Simulation summary

SiH2Me2 adsorbed on α-cristobalite SiO2(101) with 4.9 single silanols per nm², adsorbed as the whole molecule, 0.61 per square nanometre
functional: rev-vdW-DF2//r²SCAN+rVV10
remark: the same calculation in r2SCAN+rVV10 missed its lab check
adsorption energy (negative if bound): -0.35 eV

am-InGaZnO$_{4}$, Zn atom (bonded to 6 O at 1.95 to 2.27 Å), defect-free quenched configuration #7
functional: r²SCAN with semicore states
remark: such values missed their lab check; a learned potential made the glass
quadrupole coupling C_Q of ⁶⁷Zn: -18.7 MHz